formula, space group, case, theory, remark, result
K₃Pb₂PaS₆, C2/m, -, r2SCAN+SOC, -, valence-band spin-splitting energy 0.00 meV; spin-splitting coefficient αVB 0.00 eV Å; spin-orbit-induced spin splitting in the conduction band 0.00 meV; conduction-band spin-splitting coefficient α 0.00 eV Å
Li₄Nb₃V₃Sb₂O₁₆, Cm, Mössbauer hyperfine parameters of 121Sb, r2SCAN, -, average Mössbauer isomer shift (IS) referenced to InSb -7.47 mm/s
CsLuP₂S₆, P1̄, -, r2SCAN+rVV10, -, me* 0.91 m0
C₁₂H₃₀I₄N₂, C2/m, -, r2SCAN+rVV10 shifted to the HSE06 gap, -, computed absorption onset relative to the band gap 0.00 eV; direct absorption onset at α = 10 μm⁻¹ 2.81 eV; α_dir(589 nm) 0.00 per μm; ideal solar cell efficiency for a 0.5 μm thick absorber with direct absorption only 6.1 %
YNiGa₄, Cmcm, -, r2SCAN, "metallic, and in good metals electrons carry most of the heat", Wiedemann–Franz estimate of κe at room temperature 34 W/mK; ratio of bulk to shear moduli (K/G) 1.86; longitudinal acoustic velocity 4.89 km/s; shear sound velocity 2.73 km/s; average elastic wave velocity vm 3.04 km/s; Debye temperature TD 354 K; κ_min 0.88 W/mK
Hf₃Zr₃GaBi₂, P6̄2m, -, r2SCAN, -, avg. Bader vol. (Hf) 20.6 Å3; avg. Bader vol. (Zr) 17.7 Å3; avg. Bader vol. (Ga) 22.3 Å3; avg. Bader vol. (Bi) 32.5 Å3
CuGaTiSe₃, Cmcm, -, r2SCAN, -, avg. Bader vol. (Ga) 20.1 Å3; avg. Bader vol. (Cu) 12.5 Å3; avg. Bader vol. (Ti) 10.1 Å3; avg. Bader vol. (Se) 26.5 Å3
MnS₂O₆F₂, P3̄, -, r2SCAN+U+rVV10, -, max. atomic-sphere spin moment ms 4.29 Bohr magnetons
Ag₆AuSn, P6̄m2, -, r2SCAN, -, unscreened Drude plasma frequency ħω_p 5.74 eV; minimum Drude plasma frequency over polarization directions 5.24 eV; localized surface plasmon resonance quality factor −ε1/ε2 at 633 nm 1.5; solar energy absorption of an opaque layer 20 %; daylight transmittance of a 10 nm film 31 %; width of the hyperbolic region 0.00 eV
Sr₂As, Pnnm, -, r2SCAN+rVV10, -, Sr–As nearest-neighbor distance 3.09 Å
Mg₂Hg₂RuO₆, C2/m, -, r2SCAN, -, E_f -1.5 eV/atom
K₄LaNp₃S₈, R3̄m, -, r2SCAN+rVV10, -, effective density of states at the valence band edge at room temperature 7.9e+19 per cm³; splitting between the top valence band and the next same-spin band 0.00 eV; energy offset to the valence-band maximum of the other spin channel 2.17 eV